First-principles data

At the PBEsol on HSE06 geometries level, a titanium-on-tin substitution (Ti_Sn) in rutile tin dioxide (space group P42/mnm, tetragonal) (charge +1, spin 1/2, about C2v symmetry, nucleus: Sn with 6 O at 2.06 to 2.09 Å, 4.2 Å from the atom with the most spin, mean of 4 alike) (remark: the isotropic part lacks core polarization) shows a Fermi contact term of the ¹¹⁹Sn hyperfine interaction of 18.8 MHz and an A_dip(¹¹⁹Sn) (A∥ = A_iso + 2A_dip) of -0.26 MHz.